Computed values

Compound; System; Functional; Remark; net Ir atom uptake per ALD cycle at 400 °C [atoms/nm²]
Ir deposition on the Ir(111) substrate by thermal ALD with Ir(acetylacetonate)(CO)2, CH3CH2I and H2 dosed in that order; doses: 10 Pa for 2 s then 100 Pa for 10 s then 100 Pa for 10 s, with 5 s purges, acac: acetylacetonate; a mean-field microkinetic model on optB88-vdW//rev-vdW-DF2 (worse than guessing on published processes); "this model missed its lab check; the model has no sink for the precursor's carbon, so any that stays limits growth; unlimited, CVD-like growth from an endless supply of gas, with solid C favoured"; 9.0